crystal, symmetry, case, theory, energy relative to the unstrained cell [meV/atom], "uniaxial stress, positive in tension [GPa]"
cubic SrSnO3, #221, under uniaxial strain of +2% in the [001] direction, rev-vdW-DF2, 3.880, 4.327